Simulation summary

Task: estimate the mBEEF result for La$_{4}$InGa$_{3}$O$_{12}$ (P$\bar{1}$) (remark: doubtful: it includes the strain energy of another functional's geometry).
Answer: ΔH$_{f}$ -2.91 eV atom⁻¹

Task: estimate the PET-OMat-S (machine-learned potential) result for CdIrNiGa (F$\bar{4}$3m).
Answer: atomic volume 14.9 Å3/atom

Q: What does optB88-vdW give for kotulskite (PdTe) (+0.75% shear strain between [1-100] and [0001]) (remark: without LO-TO splitting)?
A: The highest optical phonon frequency at Γ is 156 cm^-1.

Q: What does r²SCAN give for HfZrNi2Au (Cmmm)?
A: The atomic volume is 16.0 Å3/atom.